First-principles data

formula; space group; method; result
BiZnCu; F-43m; PET-OMat-S (machine-learned potential); formation energy 0.12 eV/atom
Al6Zn2Cu; P-62m; MACE-MPA-0 (machine-learned potential); "elastic constant C44 18.15 GPa; Poisson's ratio (Hill average) 0.401; longitudinal speed of sound in a polycrystal 3.638 km/s; transverse speed of sound in a polycrystal 1.476 km/s; elastic Debye temperature 199.0 K"
Sr2HFCl2; P-4m2; DFT-PBEsol; electron effective mass 0.51 m_e
TiHf2GeC4; P3m1; PBEsol+DMFT; "largest lasting moment of a d shell in the paramagnet 0.000 μB; largest instantaneous moment of a d shell 1.462 μB"